Computed values

LDA predicts that a sheet of CaPb2Br6 has an electron affinity (EA) of 4.04 eV.
r²SCAN+D3(BJ) gives a sheet of In2Po5 (space group C2/m) (2 layers) an electron affinity (EA) of 3.89 eV.
LDA gives a sheet of 2H-MoSSe (space group P63mc) (1 layer) (remark: doubtful) an electron affinity (EA) of 4.70 eV.
WC gives a (001) slab of Si (space group P21/m) (15.7 Å film, hydrogen-capped) an electron affinity (EA) of 3.95 eV.
r²SCAN+rVV10 gives a (11-20) slab of KRhSe2 (space group P-3m1) (9.6 Å film) an electron affinity (EA) of 3.46 eV.
MS-B86bl gives a (11-20) slab of BaGaSnH (space group P3m1) (11.3 Å film) an electron affinity (EA) of 3.08 eV.
optB88-vdW predicts that the (010) surface of KHO (space group P21/c) (5.9 Å film) has an electron affinity (EA) of 0.39 eV.
PBEsol predicts that a (100) slab of K2CdSbH (space group P21/m) (14.1 Å film) has an electron affinity (EA) of 1.23 eV.